Computed values

crystal  symmetry  method  density of states within about 0.2 eV of the Fermi energy [states/eV per atom]  average vF [10⁵ m/s]
IrAl2  Fm-3m  MS2  0.415  8.520